Calculated properties

A (130)-oriented surface of orthorhombic strontium scandium oxide SrSc4O6 (#63) (Sr-terminated, with a half-occupied layer of O and 2 O beneath) was studied in DFT (r2SCAN), where its perpendicular relaxation of the outermost strontium atoms away from the slab's central plane equals 0.11 Å.

The (001) surface of Ca(NH3)2(BH4)2 (Pbcn) (ending in H over H and N) was studied in r2SCAN+rVV10, where its perpendicular relaxation of the outermost hydrogen atoms away from the slab's central plane equals 0.13 Å.

A (101)-oriented surface of orthorhombic Sr(OH)2 (strontium hydroxide) (#62) (terminated by a half-occupied layer of O, with 2 H beneath) was studied in DFT (r2SCAN), where its perpendicular relaxation of the outermost oxygen atoms away from the slab's central plane equals 0.04 Å.

The (010) surface of Na3Mn2SbO6 (C2/m) (ending in NaMn over 2 O) was studied in r2SCAN+U, where its perpendicular relaxation of the outermost manganese atoms away from the slab's central plane equals -0.20 Å and its perpendicular relaxation of the outermost sodium atoms away from the slab's central plane equals 0.01 Å.

A (110)-oriented surface of orthorhombic HgCd2SeS2 (#36) (HgCdSeS-terminated, with Cd2S2 beneath) was studied in r2SCAN+rVV10, where its perpendicular relaxation of the outermost mercury atoms away from the slab's central plane equals -0.37 Å, its perpendicular relaxation of the outermost selenium atoms away from the slab's central plane equals 0.20 Å, its perpendicular relaxation of the outermost sulfur atoms away from the slab's central plane equals 0.09 Å and its perpendicular relaxation of the outermost cadmium atoms away from the slab's central plane equals -0.57 Å.

A (10-1)-oriented surface of monoclinic intermetallic La2RhGa (#11) (terminated by 2 La, with Rh beneath) was studied in DFT (r2SCAN), where its perpendicular relaxation of the outermost lanthanum atoms away from the slab's central plane equals 0.01 Å.

A (10-10)-oriented surface of rhombohedral KAsF6 (potassium hexafluoroarsenate) (#166) (terminated by F (out of 3 F), with 2 F (out of 3 F) and KAs beneath) was studied in DFT (r2SCAN), where its perpendicular relaxation of the outermost fluorine atoms away from the slab's central plane equals 0.01 Å.

Within r2SCAN+rVV10, a (20-1)-oriented surface of monoclinic tantalum nickel telluride TaNi2Te3 (#11) (Te-terminated, with Te, Ni, TaTe and Ni beneath) is found to have a perpendicular relaxation of the outermost tellurium atoms away from the slab's central plane of -0.09 Å.

The (010) surface of FeAl3Si2 (Pbcn) (ending in Si over Al) was studied in DFT (r2SCAN), where its perpendicular relaxation of the outermost silicon atoms away from the slab's central plane equals 0.12 Å.

Within DFT (r2SCAN), a (001)-oriented surface of orthorhombic intermetallic MoRu3 (#59) (terminated by 2 Ru, with MoRu beneath) is found to have a perpendicular relaxation of the outermost ruthenium atoms away from the slab's central plane of -0.10 Å.

Within DFT (r2SCAN), a (110)-oriented surface of zinc-blende cobalt mononitride (CoN-terminated, with CoN beneath) is found to have a perpendicular relaxation of the outermost nitrogen atoms away from the slab's central plane of 0.01 Å and a perpendicular relaxation of the outermost cobalt atoms away from the slab's central plane of -0.23 Å.

Within DFT (r2SCAN), a (010)-oriented surface of rankinite (tricalcium disilicate) (Ca-terminated, with Ca, Ca and 3 O beneath) is found to have a perpendicular relaxation of the outermost calcium atoms away from the slab's central plane of -0.54 Å.